Within MACE-MPA-0+D3(BJ) (machine-learned potential), the (10-10) surface of delafossite CuInO2 [R-3m] (5.7 Å film) is found to have a surface energy of 1.40 J/m². A 2D sheet of InGaSe$_{2}$ [P6$_{3}$mc, no. 186] (2L) was studied in r²SCAN+D3(BJ) (remark: doubtful), where its ionization potential equals 6.08 eV. A 2D sheet of Pb$_{4}$SeS$_{3}$ was studied in DFT (PBE) (remark: doubtful: the cell and its end members may not have kept one structure), where its energy of mixing from PbSe and PbS as such sheets equals 7.531 meV/atom. Within DFT (PBEsol), the (11$\bar{2}$0) surface of BeGeAs$_{2}$ [R3m, no. 160] (5.8-Å-thick slab) is found to have a work function of 5.28 eV. Within DFT (PBE), HfTi$_{2}$NbO$_{8}$ [C222, no. 21] (remark: doubtful) is found to have a density of states within about 0.4 eV of the Fermi level of 0.350 states/eV per atom and a spin polarisation near the Fermi level of 46.38 %. A 2D sheet of W$_{2}$MoS$_{3}$Se$_{3}$ [Cm, no. 8] (1 layer thick) was studied in vdW-DF2, where its calculated smallest direct gap equals 1.668 eV. Within revPBE, a neutral lanthanum-on-aluminum antisite defect in MgLaAuAl [F$\bar{4}$3m, no. 216] (vs. pure elements, 32 atoms/cell) is found to have a formation energy of 1.26 eV. HfTaNbC3 [I4mm] was studied in MACE-MPA-0 (machine-learned potential), where its bulk modulus equals 323 GPa. Within DFT (PBEsol), the (11$\bar{2}$0) surface of InGaSb$_{2}$ [P3m1, no. 156] (6.7-Å-thick slab) is found to have an ionization potential of 4.92 eV. Zr$_{3}$C$_{2}$N [P$\bar{3}$1m, no. 162] was studied in DFT (PBEsol), where its density of states within about 0.4 eV of the Fermi level equals 0.334 states/eV per atom. Within PBE+D3(BJ), S substituting for Br (next to 3 Pb) in Pb2SnBr2I4 [P3m1] (1 in 8) is found to have a net spin moment of the cell of 0.965 μB and a largest spin moment on one atom of 0.218 μB. Within DFT (PBE), a sheet of Bi6Se2STe6 (remark: doubtful: it includes the strain energy of another functional's geometry) is found to have an energy of mixing from Bi2SeTe2 and Bi2STe2 as such sheets of 2.288 meV/atom. A 2D sheet of PtPdTe$_{2}$Se$_{2}$ [Pm, no. 6] (1 layer thick) was studied in vdW-DF-cx (remark: doubtful), where its ionization potential equals 5.56 eV. Within DFT (PBEsol), Ge$_{3}$Sn$_{2}$SiN$_{8}$ [Pm, no. 6] (remark: doubtful: the cell and its end members may not have kept one structure) is found to have an energy of mixing from Ge3Si3N8 and Ge3Sn3N8 in the P-6 structure of 50.81 meV/atom. Within DFT (LDA), the (11-20) surface of CoAuAl3 [P3m1] (4.1 Å film) is found to have a mean distance to the nearest neighbour of 2.430 Å, a distance between the film's outermost nuclei of 2.253 Å and a shortest distance between two atoms of 2.376 Å. Within DFT (PBE), LaLuAl2O6 [I-42m] is found to have a transverse speed of sound in a polycrystal of 4.022 km/s and an elastic Debye temperature of 603.7 K.